Computed values

LAK with a full core hole on r2SCAN geometries run on amorphous In-Ga-Zn oxide (In:Ga:Zn = 1:2:1), O atom (neighbours Ga at 1.82 Å (which has 4 O), Ga at 1.85 Å (4 O), Zn at 1.97 Å (4 O)), defect-free, quenched sample 5, 1 eV broadening, energy scale calibrated to ZnO's measured peak (remark: such values missed their lab check; a learned potential made the glass) finished: oxygen K-edge XAS onset (0.25 Mb cross-section threshold) = 532.23 eV, spectral centroid Ec of the oxygen K-edge absorption in the range 528 to 548 eV = 539.01 eV, position of the 1st of 3 absorption peaks at the O K edge = 534.7 eV, E_peak (O K-edge XAS, 2nd of 3 peaks) = 537.4 eV, position of the 3rd of 3 oxygen K-edge X-ray absorption peaks = 547.4 eV
r2SCAN molecular dynamics run on fluorinated monoclinic HfO2(001), with 7.6 bridging F per nm², then modified (added HF: 0.9 per nm²), recoil ejection of OH from the surface, single trajectory, recoil energy 7.634 eV, whole OH group kicked along the outward surface normal, 2 O–Hf bonds to the surface, group's O atom 0.96 Å below the topmost atom, 1.06 nm² cell, 0 K finished: potential energy change at 5.96 fs = 1.43 eV, potential energy change at 12.97 fs = 3.55 eV, potential energy change at 21.56 fs = 4.76 eV, potential energy change at 33.56 fs = 6.05 eV, potential energy change at 46.82 fs = 6.38 eV, potential energy change at 63.74 fs = 6.56 eV
r2SCAN run on amorphous Ga2O3, Ga atom (bonded to 4 O; 3.94 Å from the defect) at interstitial H (charge -1; as a hydroxyl; nearest metals Ga at 2.4 Å, Ga at 2.5 Å, Ga at 2.7 Å, Ga at 2.9 Å and Ga at 3.2 Å) (remark: such values missed their lab check; a learned potential made the glass; metals trap two of the electrons; includes a lasting rearrangement of the glass) finished: ⁷¹Ga NMR quadrupolar coupling parameter C_Q = 27.3 MHz, asymmetry ηQ of the quadrupole coupling tensor = 0.15
r2SCAN+rVV10 run on bilayer of H-WSeTe (Se-W-Te from the bottom) on H-WSeTe (Te-W-Se from the bottom) with its upper layer shifted 1/6 of the cell's long diagonal from AbA AbA stacking, sites lettered from the bottom, anions in capitals, AbA BcB is at 1/3 (remark: not checked against measurements) finished: energy difference ΔE with respect to the AbA BcB stacking order = 52.27 meV per unit cell, interlayer distance between facing atomic planes = 3.586 Å, potential step (top vacuum minus bottom vacuum) = -10.7 mV